Simulation summary

| Formula | Space group | Functional | Result |
|---|---|---|---|
| Ca3Ga2Ge3 | Cmcm | DFT-r2SCAN | bulk resistivity times mean free path along the axis where the product is largest 52.9 ×10⁻¹⁶ Ω m² |
| AuInSe2 | P42/m | r²SCAN+rVV10 | average electron effective mass 0.72 mₑ |
| IrSn3Ge | C2/m | DFT-r2SCAN | average Bader volume of Ir 22.8 Å³; average Bader volume of Sn 23.4 Å³; average Bader volume of Ge 19.4 Å³ |
| CaMg4Ir | Pmma | DFT-r2SCAN | 5d-projected electron count per Ir site in the occupied bands 8.9; centre of gravity of the occupied Ir 5d states with respect to the Fermi energy -2.29 eV |